formula  space group  system  functional  remark  result  experiment
CsCuF3  I4/mcm  -  r2SCAN+U  -  formation energy per atom -2.38 eV per atom  -
Zn2HfMo4N8  P2/m  -  r²SCAN  -  mass per unit volume 8.54 g/cm³; energy relative to competing phases -22 meV/atom; atomisation energy per atom 5.41 eV per atom  -
Al3B8  P6/mmm  spin-orbit: if heavy  r²SCAN  -  Allen–Dynes logarithmic average frequency 57.2 meV; clean-limit London penetration depth (r2SCAN, with any spin-orbit correction) 32 nm; coherence length ξ of the defect-free superconductor from r2SCAN, with any correction for spin-orbit interaction 297 nm; superconducting gap variation across the Fermi surface (r2SCAN, SOC-corrected where applicable) 99 %; r2SCAN λ⟨ω²⟩ with spin-orbit correction where applied 2492 meV²  -
HgS2  Pnnm  -  r²SCAN  -  net spin moment 0.00 μB/atom  -
monoclinic MoAc2SrO6  No. 14  -  r²SCAN  -  largest atom-resolved magnetic moment 1.06 μB; magnetization 0.00 T; min(E_non-FM) − E_FM -5 meV per magnetic atom  -
orthorhombic BeOsYB (100)  No. 33  -  r²SCAN  -  surface energy γ 2.31 J m⁻²  -
orthorhombic Pt2ScGe  No. 63  -  r²SCAN  -  r2SCAN logarithmically averaged phonon energy ħω_log 9.4 meV; clean-limit London penetration depth (r2SCAN) 60 nm; clean-limit coherence length (r2SCAN) 4532 nm; r2SCAN-calculated λ × mean-squared phonon energy 82 meV²  -
monoclinic Al6O19P4  No. 5  -  PBE0  -  theoretical smallest valence-to-conduction band separation at the same k-point 7.66 eV; mass per unit volume 2.58 g/cm³; energy relative to competing phases 43 meV/atom  -
rhombohedral Al14Zn3Ta2Ge  No. 166  -  PBEsol  -  formation energy per atom -0.02 eV per atom  -
cubic Rh4ZrSc3AsTe3  No. 215  gap: HSE06, wavelength: 365, period: 100, width: 30, height: 150  r2SCAN with the gap of HSE06, with independent particles  -  film RI at 365 nm 3.46; thin-film extinction coefficient (k) at λ = 365 nm 2.32  -
cubic stannic selenide  No. 227  -  r²SCAN  -  G-modulus 24 GPa; Young's modulus (Y) 58 GPa  -
Ho3Tm2S6  C2/m  -  r²SCAN  4f moments left out  net spin moment 0.00 μB/atom  -
orthorhombic LaO4  No. 31  -  r2SCAN+rVV10  the magnetic order is undecided  largest atom-resolved magnetic moment 0.31 μB; magnetization 0.17 T; min(E_non-FM) − E_FM 0.0 meV per magnetic atom  -
cubic strontium manganese trioxide  -  -  r²SCAN  -  largest atom-resolved magnetic moment 2.39 μB; magnetization 0.00 T; min(E_non-FM) − E_FM -105 meV per magnetic atom  ordered moment = 2.6 μB (cubic perovskite, for Mn)
CaScAu2  Fm-3m  -  PBEsol  -  G-modulus 24 GPa; Young's modulus (Y) 65 GPa  -
cubic barium aluminum tantalate  No. 225  temperature: 300, mass of: Ba, mass: 87.6  Boltzmann equation in r2SCAN, with Ba's mass set to 87.6  -  relative coherence contribution to the lattice thermal conductivity at 300 K (BTE, r2SCAN, one element's mass changed) 5.12 %; Γ_4ph/Γ_total of heat-carrying phonons at 300 K (r2SCAN, BTE, mass of one element changed) 4.0 %; phonon mean free path at 50% cumulative lattice thermal conductivity at 300 K (BTE, r2SCAN, one element's mass changed) 33.6 nm; r2SCAN phonon thermal conductivity in the a direction at 300 K from Boltzmann transport theory with one element's mass artificially altered 7.90 W/m·K; b-direction κ_ph at 300 K from the Peierls–Boltzmann equation at the r²SCAN level, with one element assigned a different atomic mass 7.90 W/m·K; κ_L along c at 300 K (r2SCAN BTE, mass of one atomic species changed) 7.90 W/m·K  -
cubic Ir3Ge7  No. 229  -  r²SCAN  -  net spin moment 0.00 μB/atom  -
orthorhombic germanium(II) selenide  No. 63  -  HSE06 with spin-orbit coupling  -  E_g,dir − E_g (HSE06+SOC) 0.31 eV; decrease in the HSE06 bandgap on including SOC 0.02 eV  -
monoclinic In2KCsSb8  No. 3  temperature: 600, bands: hse06, carriers: electrons, doping: 19  phonons at Γ and the response to a field (r2SCAN+rVV10)  -  AMSET input static dielectric constant ε_0 13.6; effective polar optical phonon energy 11 meV  -
cubic indium monophosphide  No. 216  -  ensemble Monte Carlo (on r2SCAN's valleys corrected by HSE06)  -  electron v_avg from x = 0 to 50 nm under an applied field of 100 kV/cm 4.66 10⁷ cm/s; electron drift velocity v_d at E = 100 kV/cm 0.93 10⁷ cm/s  -
tetragonal Al4Cu4Ba  No. 139  -  r²SCAN  -  mass per unit volume 5.35 g/cm³; energy relative to competing phases 112 meV/atom; atomisation energy per atom 3.74 eV per atom; density of states at the Fermi level 0.35 per eV per atom  -
trigonal ZnSi4C4  No. 164  carriers: holes  HSE06 with spin-orbit coupling where it matters, averaged at 300 K, over all directions  -  direction-averaged hole mass from HSE06 0.42 m0  -
hexagonal Cu2Si  No. 194  -  r2SCAN, from the Fermi surface  -  average plasma frequency ω_p 6.37 eV  -
trigonal Ta4CoMg6LiO18  No. 143  -  r2SCAN+rVV10  -  average volume per atom 10.4 Å3/atom  -